Simulation summary

r²SCAN+D3(BJ) predicts that a sheet of GaSe (two layers, turned 180°, Se over Se) has an electron affinity (EA) of 3.75 eV.
RPBE gives BaP2 (#191) a N(E) within ~0.4 eV of EF of 0.415 states/eV per atom.
GGA-PBE predicts that an isolated sheet of vanadium ditelluride (VTe2) (two layers, turned 180°, Te over V) (remark: doubtful) has a N(E) within ~0.2 eV of EF of 0.213 states/eV per atom and a DOS spin polarization near EF of -25.26 %.
MACE-MPA-0 (machine-learned potential) gives Y2TaNbO8 (#1) (1 + 1 superlattice) a Voigt–Reuss–Hill shear modulus of 70.83 GPa, a Young's modulus (Voigt–Reuss–Hill average) of 182.8 GPa and a frequency of the highest optical mode at Γ in the computed cell of 742.7 cm^-1.
DFT-LDA predicts that Zn4TeSeS2 (#8) (1 + 1 superlattice) has a mean atomic volume of 21.5 Å3/atom.
GGA-PBEsol predicts that HZO (HfZrO4) (#119) (1 + 1 superlattice) has a theoretical density of 6.602 g/cm3, a mean nearest-neighbour distance of 2.057 Å, a lattice constant a of 3.986 Å, a cell length c of 10.56 Å, a mean bond length at the Zr site for 6-fold coordination of 2.092 Å and a mean bond length at the Hf site for 6-fold coordination of 2.072 Å.
GGA-PBEsol gives MgZnCd2O4 (#123) (1 + 1 superlattice) a mean atomic volume of 11.6 Å3/atom.
PBE+SOC predicts that In2AlPSb2 (#119) (remark: doubtful: it includes the strain energy of another functional's geometry) has a formation energy per atom of -0.13 eV per atom.
DFT-LDA predicts that ScVSiGe (#4) (2 + 2 superlattice) (remark: doubtful: it includes the strain energy of another functional's geometry) has a formation energy per atom of -0.58 eV per atom.
DFT-LDA gives K4Cl2IBr (#13) (2 + 2 superlattice) a formation energy per atom of -1.98 eV per atom.
PBE+D3(BJ) gives a sheet of CuI (two layers, turned 180°, I over I) a binding energy per unit area between the two layers of 0.219 J/m2.
GGA-PBE gives ZrTaGe2 (#47) a computed bandgap of 0.00 eV.
HSEsol gives a sheet of SnSSe (two layers, parallel, Se over Se) (remark: doubtful) a valence band maximum below the vacuum level of 6.92 eV.
DFT-LDA predicts that InGaO3 II has a formation energy per atom of -2.10 eV per atom.
SevenNet-l3i5 (machine-learned potential) gives Al2InGaP2As2 (#160) (1 + 1 superlattice) a mean atomic volume of 23.5 Å3/atom.
PBE+D3(BJ) predicts that a sheet of SiTe2 (two layers, turned 180°, Te over Te) has a lattice constant a of 3.740 Å, a mean nearest-neighbour distance of 2.708 Å, a vertical distance between the top and bottom atoms of 10.49 Å and a center-to-center interlayer distance of 7.225 Å.